First-principles data

Laves phase Ti₂Ni₃Si (compare: mixture) was studied in DFT (PBEsol), where its PBEsol equilibrium volume equals 12.21 Å^3/atom, its PBEsol formation enthalpy ΔHf at 0 K equals -0.671 eV per atom and its largest atomic magnetic moment calculated with the PBEsol functional equals 0.00 μB. The (100) surface plane of La₂ZnO₄ in Cmce was studied in DFT (r2SCAN), where its E_surf equals 0.92 J m⁻². cubic BaSnO₃ (110) with a cubic RbGeI₃ (110) overlayer was studied in r2SCAN+rVV10, where its work per unit area to separate the interface into two free surfaces equals 0.408 J m⁻², its minimum atom–atom distance between film and substrate equals 2.89 Å and its interfacial dipole shift equals -0.305 eV. Within DFT (r2SCAN), TcFeAl in I4mm is found to have a mass density of 7.64 g/cm^3, an energy above the convex hull of competing phases of 104 meV atom⁻¹, a cohesive energy Ec of 5.08 eV per atom and an electronic density of states at the Fermi level N(EF) of 0.31 per eV per atom. Within r2SCAN+rVV10 with HSE06 band edges, the cubic GaAs (110)/tetragonal CdSnP₂ (110) heterojunction is found to have a valence band lineup (GaAs measured from CdSnP₂) of 0.350 eV and a conduction band lineup (GaAs measured from CdSnP₂) of 0.457 eV. Within r2SCAN+rVV10, ZrSe₂ (2L) (remark: this method failed a lab check: work of separation) is found to have an energy per unit area required to separate the layers of 0.289 J m⁻². Within r2SCAN+rVV10, Pnma Ca2Si(100) on Fm-3m BaF2(111), fit 2 is found to have a work per unit area to separate the interface into two free surfaces of 0.492 J m⁻², a minimum atom–atom distance between film and substrate of 2.16 Å and an interfacial dipole shift of 1.02 eV. Ni₃Fe/a-ZrO₂ was studied in DFT (r2SCAN) (remark: a learned potential made the glass), where its vacuum work function of the separated metal slab equals 4.34 eV and its work of separation W_sep without relaxation equals 1.97 J m⁻². cubic HfN (100) with a cubic LaSb (100) overlayer was studied in r2SCAN+rVV10, where its work per unit area to separate the interface into two free surfaces equals 1.48 J m⁻², its minimum atom–atom distance between film and substrate equals 2.85 Å and its contact potential difference Φ(LaSb) − Φ(HfN) equals 1.61 eV. Cmcm ZrSi2(001) on I41/amd HfSiO4(110) was studied in r2SCAN+rVV10 (remark: this method failed a lab check: work of separation), where its work per unit area to separate the interface into two free surfaces equals 0.924 J m⁻². Within r2SCAN+rVV10, orthorhombic Ag₂BaSnSe₄ (001) with a ferroelectric orthorhombic ZrO₂ (100) overlayer is found to have a work per unit area to separate the interface into two free surfaces of 0.681 J m⁻², a minimum atom–atom distance between film and substrate of 2.14 Å and an interfacial dipole shift of 0.106 eV. Within r2SCAN+rVV10, Fm-3m NbN(100) on Fm-3m NaCl(100) (remark: this method failed a lab check: work of separation) is found to have a work per unit area to separate the interface into two free surfaces of 0.433 J m⁻².